{"compound": "ordered Cd0.6Zn0.4Se0.4Te0.6", "space_group": "Imm2", "method": "DFT (LDA)", "enthalpy of formation [eV/atom]": -0.4}
{"compound": "Au7Ge", "space_group": "Fm-3m", "method": "r2SCAN+rVV10", "computed electronic band gap [eV]": 0.0}
{"compound": "IrWGe", "space_group": "F-43m", "method": "DFT-PBEsol", "Debye characteristic temperature from elastic data [K]": 257.4}
{"compound": "AuSbS", "space_group": "Pmn21", "method": "DFT-PBEsol", "average volume per atom [Å³ per atom]": 24}
{"compound": "NbTaBaO6", "space_group": "Cm", "method": "r2SCAN+D3(BJ)", "average electron effective mass [m₀]": 1.32}
{"compound": "Sn2HfTe6", "space_group": "P-3m1", "method": "rVV10", "lowest optical-branch frequency at the BZ center (negative for an imaginary mode) [cm⁻¹]": 13.24}
{"compound": "AlZr2Sc", "space_group": "I4/mmm", "method": "DFT-r2SCAN", "lattice constant a [Å]": 4.320, "lattice parameter c [Å]": 9.049, "theoretical density [g/cc]": 5.003, "mean nearest-neighbour distance [Å]": 3.055}
{"compound": "HfBaAs2O8", "space_group": "C2/m", "method": "DFT-r2SCAN", "enthalpy of formation [eV/atom]": -2.5}